DFT (r2SCAN) gives ZrPd$_{6}$In (No. 225) an E$_{form}$ of -0.66 eV per atom.